DFT results

Q: What does RPBE give for C_Si at the NiSi2(111) (Si-terminated)/TaN(0001) (WC-type, Ta-terminated) coincidence interface (interfacial solute density of one atom per 0.88 nm², 7:12 surface cells in coincidence at 10.9°, TaN side strained by -1% and -1%) (remark: not checked against measurements; an idealized interface, with no sites tried inside the TaN)?
A: The segregation energy from its most stable form, off the lattice sites beside an empty Si site, in bulk NiSi2 (negative if bound) (most stable site) is -2.08 eV.